First-principles data

[DFT (LDA)] Al,H-codoped monoclinic Hf0.5Zr0.5O2 (P21/c) with Al on 6.25% of cation sites and H on 3.12% of anion sites, fully relaxed, single Hf15Zr15Al2O62H2 SQS (remark: not checked against measurements): energy relative to the polar Pca21 phase = -36.6 meV per formula unit
[hybrid DFT (HSE06)] MgZn3Se4 (P-43m), interstitial P, an ordered alloy (remark: a lower state may be missing; a charge may not be stable; the host's gap may be too narrow; this method missed its lab check): transition level above valence band (+1/0) = 1.61 eV, transition level below conduction band (+1/0) = 1.03 eV, transition level above valence band (0/-1) = 1.66 eV, transition level below conduction band (0/-1) = 0.98 eV